Calculated properties

formula & space group & system & functional & remark & isotropic ²⁷Al hyperfine coupling a [MHz] & axial ²⁷Al hyperfine coupling b (A∥ = a + 2b) [MHz] \\
\hline
corundum (Al2O3) & - & Ga–N defect pair (Ga_{Al}–N_{O}), charge +2, spin 1/2, about C1 symmetry, nucleus: Al with 5 O at 1.84 to 1.98 Å and 1 N at 1.96 Å, 1.96 Å from the atom with the most spin & HSE & the isotropic part lacks core polarization & -19.8 & 0.53 \\
wurtzite AlN & P63mc & Pt on Al's site, charge -2, spin 1/2, about C1 symmetry, nucleus: Al with 4 N at 1.88 to 1.89 Å, 5.08 Å from the atom with the most spin & DD-PBE0 on HSE06 geometries & the isotropic part lacks core polarization & 8.27 & 0.84 \\